| formula | symmetry | method | result |
|---|---|---|---|
| Ce3Mn2Ta2O12 | P1, triclinic | PBE | density 7.04 g/cm³; energy above competing phases 68 meV/atom; cohesive energy 6.69 eV/atom; states at Fermi level 0.70 per eV per atom |
| calcium fluoroberyllate (CaBeF4) | I41/amd, tetragonal | r2SCAN+rVV10 | density 2.92 g/cm³; cohesive energy 5.55 eV/atom |
| YScSi3 | Fmmm | r2SCAN | density 3.76 g/cm³; energy above competing phases 63 meV/atom; cohesive energy 5.10 eV/atom; states at Fermi level 0.31 per eV per atom |
| LiNiInF6 | P321, trigonal | r2SCAN+U | density 4.69 g/cm³; energy above competing phases 2 meV/atom |
| LaMoSiH | P4/nmm, tetragonal | r2SCAN | density 6.21 g/cm³; cohesive energy 4.74 eV/atom; states at Fermi level 0.41 per eV per atom |
| MgMnNi6 | Fm-3m, cubic | r2SCAN | density 7.88 g/cm³; cohesive energy 4.22 eV/atom; states at Fermi level 0.495 per eV per atom |
| perovskite cadmium hafnate | - | r2SCAN | density 9.05 g/cm³; energy above competing phases 18 meV/atom; cohesive energy 5.96 eV/atom |
| Ni7O8 | P4332, cubic | r2SCAN+U | density 6.29 g/cm³; energy above competing phases 59 meV/atom; states at Fermi level 0.38 per eV per atom |